Calculated properties

| crystal | symmetry | functional | result |
|---|---|---|---|
| triclinic Ca1 O12 Ti4 Y3 | P1, No. 1 | r2SCAN+U | C44 94.7 GPa; C55 82.4 GPa; C66 91.8 GPa; C14 4.0 GPa; C15 7.6 GPa; C16 -2.6 GPa |
| monoclinic Pd4 Sr3 Zn2 | C2/m, No. 12 | r2SCAN | C44 31.2 GPa; C55 20.3 GPa; C66 21.3 GPa; C15 -4.9 GPa; C25 4.2 GPa; C35 5.2 GPa |
| LaY4Sb5 | Immm | r2SCAN+rVV10 | C44 25.8 GPa; C55 68.3 GPa; C66 26.1 GPa |
| monoclinic C6 Ta5 Zr1 | C2/m, No. 12 | r2SCAN | C46 44.2 GPa |
| triclinic C$_{15}$H$_{11}$NO$_{4}$ | P-1, No. 2 | r2SCAN+rVV10 | C44 8.8 GPa; C55 5.1 GPa; C66 7.6 GPa; C14 -0.5 GPa; C15 0.4 GPa; C16 -2.5 GPa |
| cubic Co1 Mg1 Rh1 Zr1 | F-43m, No. 216 | r2SCAN | C11 194 GPa; C12 99.1 GPa; C44 69.6 GPa |
| SrMgZn2In2 | P-3m1 | r2SCAN | C11 98.5 GPa; C12 45.0 GPa; C13 22.1 GPa; C33 66.3 GPa; C44 7.9 GPa; C14 -7.3 GPa |
| L21 InCu₂Sm | - | r2SCAN | C11 141 GPa; C12 65.7 GPa; C44 40.2 GPa |